Calculated properties

DFT-r2SCAN predicts that Ti₅TaAl₂ [Pbam, no. 55] has a states at the Fermi level per eV per atom of its element (Ti 3d) of 0.87, a states at the Fermi level per eV per atom of its element (Ta 5d) of 0.72 and a states at the Fermi level per eV per atom of its element (Al 3p) of 0.19.
DFT-r2SCAN predicts that Y₃Sc [Cmcm, no. 63] has a states at the Fermi level per eV per atom of its element (Y 4d) of 0.78 and a states at the Fermi level per eV per atom of its element (Sc 3d) of 0.79.
DFT-r2SCAN predicts that Y₂MgIr₃Si₄ [P4̄m2, no. 115] has a states at the Fermi level per eV per atom of its element (Y 4d) of 0.54, a states at the Fermi level per eV per atom of its element (Ir 5d) of 0.45 and a states at the Fermi level per eV per atom of its element (Si 3p) of 0.30.
DFT-r2SCAN gives LuPtAs [P6₃/mmc, no. 194] a states at the Fermi level per eV per atom of its element (Lu 5d) of 0.27, a states at the Fermi level per eV per atom of its element (Lu 4f) of 0.001, a states at the Fermi level per eV per atom of its element (Pt 5d) of 0.099, a states at the Fermi level per eV per atom of its element (As 4s) of 0.011 and a states at the Fermi level per eV per atom of its element (As 4p) of 0.11.
DFT-r2SCAN gives Cr₃RuRh₂ [P4/mmm, no. 123] a states at the Fermi level per eV per atom of its element (Cr 3d) of 1.01, a states at the Fermi level per eV per atom of its element (Ru 4d) of 1.10 and a states at the Fermi level per eV per atom of its element (Rh 4d) of 0.69.
DFT-r2SCAN gives Zr₂N [R3̄m, no. 166] a states at the Fermi level per eV per atom of its element (Zr 4d) of 0.45 and a states at the Fermi level per eV per atom of its element (N 2p) of 0.065.
DFT-r2SCAN predicts that Mg₃NiRh₂Sn₃ [P6̄2m, no. 189] has a states at the Fermi level per eV per atom of its element (Ni 3d) of 0.40, a states at the Fermi level per eV per atom of its element (Rh 4d) of 0.50, a states at the Fermi level per eV per atom of its element (Sn 5s) of 0.070 and a states at the Fermi level per eV per atom of its element (Sn 5p) of 0.36.
DFT-r2SCAN predicts that Ba₆IrAg₂ [P2₁/c, no. 14] has a states at the Fermi level per eV per atom of its element (Ba 5d) of 0.69, a states at the Fermi level per eV per atom of its element (Ir 5d) of 0.13 and a states at the Fermi level per eV per atom of its element (Ag 4d) of 0.017.
DFT-r2SCAN predicts that Ti₆IrZn [Amm2, no. 38] has a states at the Fermi level per eV per atom of its element (Ti 3d) of 0.76, a states at the Fermi level per eV per atom of its element (Ir 5d) of 0.18 and a states at the Fermi level per eV per atom of its element (Zn 3d) of 0.024.
DFT-r2SCAN predicts that YZnSi [P6₃/mmc, no. 194] has a states at the Fermi level per eV per atom of its element (Y 4d) of 0.98, a states at the Fermi level per eV per atom of its element (Zn 3d) of 0.016 and a states at the Fermi level per eV per atom of its element (Si 3p) of 0.12.
DFT-r2SCAN predicts that LaIr₃B₂ [P6/mmm, no. 191] has a states at the Fermi level per eV per atom of its element (La 5d) of 0.16, a states at the Fermi level per eV per atom of its element (La 4f) of 0.055, a states at the Fermi level per eV per atom of its element (Ir 5d) of 0.38 and a states at the Fermi level per eV per atom of its element (B 2p) of 0.14.
DFT-r2SCAN predicts that Mg₅Rh₆Al [Immm, no. 71] has a states at the Fermi level per eV per atom of its element (Rh 4d) of 0.50 and a states at the Fermi level per eV per atom of its element (Al 3p) of 0.36.